tellurium trioxide (TeO$_{3}$) (R-3c) by DFT (PBE) => crystallographic density D$_{x}$ 5.97 g/cc, decomposition energy ΔE$_{d}$ (compound minus competing phases) 25 meV/atom, E$_{coh}$ 3.70 eV atom⁻¹; vs experiment: density 5.07 g/cm³
RbGeH3 (P21/m) by r2SCAN meta-GGA => crystallographic density D$_{x}$ 2.83 g/cc, decomposition energy ΔE$_{d}$ (compound minus competing phases) -36 meV/atom, E$_{coh}$ 2.52 eV atom⁻¹